DFT results

* Al2GaIn2P5 (space group Pm), neutral Al on the P site (site 6 of 10), 40-site supercell, all Δμ = 0 relative to the elemental phases: PBE defect formation energy 3.27 eV
* Ga4Li2PtRh (space group R-3m), neutral vacancy on the Li sublattice, 32-site supercell, all Δμ = 0 relative to the elemental phases: vdW-DF2 (remark: doubtful: it includes the strain energy of another functional's geometry) defect formation energy 0.10 eV
* Si8TaW3 (space group C2/m), neutral H in an interstitial position, 36-site supercell, all Δμ = 0 relative to the elemental phases: PBE defect formation energy 0.87 eV
* PtTe (space group R-3m), neutral O interstitial, 28-atom cell, Pt-rich: rev-vdW-DF2 defect formation energy -0.48 eV
* InAlO3 (space group Cm), neutral In-on-Al antisite (6-fold site), 30-atom cell, from the pure elements: revPBE+D3(BJ) (remark: doubtful: it includes the strain energy of another functional's geometry) defect formation energy 3.81 eV
* MgSiO3 (space group C2/m), neutral O vacancy (next to 3 Si), 30-atom cell, from the pure elements: PBE+D3(BJ) (remark: doubtful: it includes the strain energy of another functional's geometry) defect formation energy 6.35 eV
* ordered Sn0.5Ge0.5 (space group P21/m), neutral Sn self-interstitial, 24-atom host supercell, Sn-rich regime: revPBE (remark: doubtful: it includes the strain energy of another functional's geometry) defect formation energy 2.47 eV
* Cu (space group Fm-3m), neutral O interstitial, 27-atom cell, from the pure elements: PBEsol (remark: doubtful) defect formation energy 0.42 eV
* Au2InSb2Sn (space group R3m), neutral vacancy on the Sb sublattice (10-fold site), 24-site supercell, all Δμ = 0 relative to the elemental phases: PBE defect formation energy 0.17 eV
* scheelite hafnium germanate, neutral vacancy on the O sublattice, 24-site supercell, all Δμ = 0 relative to the elemental phases: SevenNet-l3i5 (machine-learned potential) defect formation energy 3.92 eV
* ordered Mg0.5Cd0.5S (space group R-3m), neutral vacancy on the Mg sublattice, 28-site supercell, all Δμ = 0 relative to the elemental phases: r2SCAN defect formation energy 5.47 eV
* Mn3Ni2PtSb3 (space group P3m1), neutral vacancy on the Mn sublattice (next to 4 Ni), 36-site supercell, all Δμ = 0 relative to the elemental phases: PBEsol defect formation energy 0.58 eV